Computed values

the bcc W(110) / 3.5 H atoms per nm² / bcc W(110) junction, listed from the bottom up, close-packed rows parallel by r2SCAN meta-GGA (remark: an idealized interface) → ⟨q_Bader⟩ of interlayer H -0.59 e, d_min(H-W) 1.84 angstrom
two CsCl-type RuAl(110) electrodes joined by 7.9 H atoms per nm², bottom-up layer sequence, 0° between close-packed rows by r2SCAN meta-GGA (remark: an idealized interface) → ⟨q_Bader⟩ of interlayer H -0.50 e, d_min(H-Al) 1.85 angstrom, d_min(H-Ru) 1.66 angstrom